Calculated properties

Crystal & Symmetry & Method & Result \\
\hline
AmBe2Si2O7 & Pmn2_1, No. 31 & DFT (r2SCAN) & a-axis electron effective mass 0.42 m0; electron effective mass along b 0.43 m0; electron effective mass along c 0.44 m0 \\
NbNaRb2Se4 & Fddd, No. 70 & r2SCAN+rVV10 & a-axis electron effective mass 0.92 m0; electron effective mass along c 2.0 m0; electron effective mass along b 3.7 m0 \\
monoclinic K1.5Na0.5CrO4 & - & DFT (r2SCAN) & a-axis electron effective mass 4.6 m0; electron effective mass along b 5.0 m0 \\
FePdBr5 & C2/c & r2SCAN+U+rVV10 & electron effective mass perpendicular to the bc plane 0.43 m0; electron effective mass along c 2.6 m0 \\
MnTl2GeTe4 & I-42m, No. 121 & r2SCAN+rVV10 & electron effective mass in the ab plane 0.36 m0; electron effective mass along c 0.37 m0 \\
VFeO3 & P2_1/c, No. 14 & r2SCAN+U & electron effective mass along b 7.8 m0; mn* at 11° to the bc-plane normal 11 m0; effective mass mn* for electrons 11° away from the c axis 19 m0 \\
Sr2PtO8H8 & P2_1/c, No. 14 & DFT (r2SCAN) & effective electron mass at 10° to the a direction 1.2 m0; effective electron mass at 10° to the ab-plane normal 5.3 m0; electron effective mass along b 16 m0 \\
PdK2Rb2O4 & C2/m, No. 12 & DFT (r2SCAN) & mn* at 12° to the bc-plane normal 12 m0; electron effective mass along b 23 m0; effective mass mn* for electrons 12° away from the c axis 27 m0 \\
NaCaGeO4H & P2_1, No. 4 & DFT (r2SCAN) & electron effective mass along [101] 0.44 m0; effective electron mass m*e (⊥ to that direction) 0.46 m0 \\
WHg2O4 & C2/c, No. 15 & DFT (r2SCAN) & effective electron mass at 25° to the ab-plane normal 0.25 m0; electron effective mass along b 1.4 m0; electron effective mass me* at 3° to [10−1] 3.6 m0 \\
RaSr3Ti4O12 & P4/mmm & DFT (r2SCAN) & electron effective mass in the ab plane 0.69 m0; electron effective mass along c 0.81 m0 \\
C7H4OCl2 & P21 & r2SCAN+rVV10 & electron effective mass perpendicular to the bc plane 2.1 m0; electron effective mass along c 2.8 m0; electron effective mass along b 18 m0 \\